First-principles data

r2SCAN meta-GGA gives the (001) surface of BaCaNi3Ge2 [Pmma] (another cut, no spin) a γ_surf of 0.8 J/m^2.
r2SCAN meta-GGA predicts that a (213̄7)-oriented surface of ScTc₄Ti₂ [R3̄m, #166] has a γ_surf of 2.8 J/m^2.
r2SCAN meta-GGA gives the (100) surface of Zr6ReZn5 [Cmmm] a γ_surf of 1.9 J/m^2.
r2SCAN meta-GGA predicts that the (111) surface of BiCu16Hg8Si7Te31I [Cm] (remark: may be polar) has a γ_surf of 0.3 J/m^2.